Computed values

Sr2CN2F2 (space group P-3m1) / DFT-PBEsol (remark: doubtful) / direction-averaged hole mass m_h (harmonic mean): 6.041 m0
LiCd2GaTe4 (space group I-42m, tetragonal) / DFT (r2SCAN) / heat of formation: -0.66 eV/atom
DyPdAl2 (space group Cmcm, orthorhombic) / hybrid DFT (HSE06) / magnetic moment: 1.32 μ_B/atom
Cu7Al (space group Fm-3m, cubic) / SG4 / heat of formation: -0.09 eV/atom